DFT results

When ordered Sb₂S₁.₅Se₁.₅ (Pm) (+1.2% biaxial strain in the (001) plane) is calculated with PBE+D3(BJ), the directionally averaged hole effective mass (harmonic mean) is 0.555 m₀, the elastic strain energy is 1.776 meV per atom and the average of the two in-plane principal stresses (tension taken as positive) is 0.980 GPa.
We ran r2SCAN+D3(BJ) on WMo₃S₂Se₆ (Cm) (-4.5% biaxial strain in the (100) plane) and found that its longest S–X distance (X = first-shell neighbor) is 2.379 Å and its lattice strain Δd/d_0 of the (100) planes is 2.050 %.
We ran GGA-PBE on TlBiS2 (R-3m) (-0.75% biaxial strain in the (0001) plane) (remark: without LO-TO splitting) and found that its highest optical phonon frequency at Γ is 235 cm⁻¹.
When Mn₂CoNi (Pmmm) (at 8 GPa) is calculated with GGA-PBE, the longest Ni–X distance (X = first-shell neighbor) is 2.488 Å and the (V − V_0)/V_0 is -4.245 %.